1. Mo(110) with half a monolayer of O adsorbed at three-fold hollows in a (2×1) pattern, surface Mo atom (bonded to 2 O and 10 Mo, and to O of the adsorbate; 1.1 Å below the adsorbate-free surface's top heavy atom) beside reacted SiMe3(OEt) (split into C3H9Si (on O) and C2H5O (on Mo)), coverage 0.89 per nm²: RPBE ΔSCF on r2SCAN+rVV10 geometries (remark: its lab check passed, but had no case like this; other products may be lower) core-level Mo 3d5/2 binding energy (from the Fermi level, calibrated to one measured line) 228.31 eV, core-level Mo 3d5/2 binding-energy shift (relative to the substrate's own line) 0.41 eV